Formula & Symmetry & System & experiment & Method & Remark & Magnetic moment per atom [μB/atom] \\
\hline
Al$_3$LiNi$_{12}$ & P4/mmm, #123 & - & - & PBE & - & 0.23 \\
Hf$_2$NbO$_8$Ti & P2, #3 & - & - & SCAN & - & 0.08 \\
Hf$_3$TiV$_8$ & R3m, #160 & - & - & PBE & - & 0.01 \\
Lu2MnGeTe5 & P3m1 & on the lattice of Sc2MnGeTe5 & - & rev-vdW-DF2 & - & 0.55 \\
bismuth nickel oxide & R3c, #161 & antiferromagnetic order between adjacent (0001) planes & - & PBE & doubtful & 0.00 \\
vanadium(III) oxyfluoride & R$\bar{3}$m, #166 & - & - & PBEsol & - & 0.67 \\
AsBiCu$_2$Mn$_2$ & P4mm, #99 & - & - & PW91 & - & 1.35 \\
Ir$_3$Mn$_4$RhSi$_4$ & Pm, #6 & uniaxial strain ∥ [010]: -2.4% & - & PBEsol & - & 1.16 \\
Ni$_2$O$_3$Pb & Cmmm, #65 & under 2 GPa pressure & - & PBEsol & - & 0.10 \\
Fe$_6$MnNi & P4/mmm, #123 & - & - & PBE & - & 2.10 \\
thortveitite-type manganese(II) pyrovanadate & - & under biaxial strain of +2% in the (100) plane & - & B3LYP & - & 0.91 \\
CoGe$_2$Mn$_2$Ni & P$\bar{6}$m2, #187 & - & - & r²SCAN & - & 1.28 \\
FeRuV$_2$ & P4/mmm, #123 & - & - & PBE & - & 0.31 \\
Tl4MnFe3O8 & C2/m & - & - & r²SCAN & - & 0.06 \\
CoMoS$_2$Se$_2$ & - & ultrathin sheet, uniaxial strain ε$_{yy}$ = -3%, y in-plane and ⊥ shortest lattice vector & - & PBE & - & 0.16 \\
Al$_2$Co$_3$Ni$_3$ & P$\bar{6}$m2, #187 & using the Ir$_3$Co$_3$Al$_2$ cell parameters & - & vdW-DF2 & - & 0.62 \\
B$_4$Fe$_3$Ni & Pmn2$_1$, #31 & +2.25% equibiaxial strain in (100), other strain components zero & - & PBEsol & - & 0.31 \\
Cl$_2$CoF$_2$Mn & Cmmm, #65 & - & - & rSCAN & - & 0.33 \\
RbK7Co2O6 & C2/m & - & - & PBE+U & - & 0.38 \\
C$_2$Si$_2$SnTi & P3m1, #156 & - & - & PBE & - & 0.05 \\
Co3PdFe2 & P3m1 & - & - & PBEsol & - & 1.76 \\
Se$_4$VW & P$\bar{6}$m2, #187 & uniaxial strain ∥ [1$\bar{1}$00]: -2.25% & - & LDA & - & 0.11 \\
vanadia & I4/mmm, #139 & using the Ta$_2$O$_5$ cell parameters & - & PBE & - & 0.00 \\
MnCr2O4 & Fd-3m & - & saturation moment per atom = 0.171 μB (spinel, net moment below Curie temperature, conical spiral structure) & HSE06 & - & 0.14 \\